Within DFT (PBE), NbWO4 (space group Cmmm) (+2.4% biaxial strain in the (001) plane) is found to have a lattice constant a of 7.206 angstrom, a b-axis length of 7.271 angstrom, a unit-cell parameter c of 2.754 angstrom, a mass per unit volume of 7.843 g/cm^3, a mean nearest-neighbor separation of 2.041 angstrom and a shortest W–X distance (X in the first shell) of 2.006 angstrom.
Within DFT (PBEsol), CdHgSSe (space group R3m, no. 160) (biaxial ε∥ = -2%, (0001) plane) is found to have a lattice constant a of 4.152 angstrom, a unit-cell parameter c of 21.10 angstrom, a mass per unit volume of 6.704 g/cm^3, a mean nearest-neighbor separation of 2.545 angstrom, a shortest S–X distance (X in the first shell) of 2.515 angstrom and a longest S–X distance (X = first-shell neighbor) of 2.550 angstrom.
CoFe (space group Imma, no. 74) (relaxed from Imma) was studied in DFT (PBE), where its lattice constant a equals 2.831 angstrom, its b-axis length equals 4.017 angstrom, its unit-cell parameter c equals 8.065 angstrom, its mass per unit volume equals 8.313 g/cm^3, its mean nearest-neighbor separation equals 2.451 angstrom and its shortest Co–X distance (X any atom) equals 2.451 angstrom. In experiments on CoFe (phase not stated), the density is 8.3 g/cm³ (Permendur, nominal 50% Co).
In2AlAs3 (space group Cc) was studied in DFT (PBEsol), where its lattice constant a equals 7.277 angstrom, its b-axis length equals 12.62 angstrom, its unit-cell parameter c equals 7.277 angstrom, its mass per unit volume equals 5.072 g/cm^3, its mean nearest-neighbor separation equals 2.517 angstrom and its β (conventional cell) equals 109.4 °.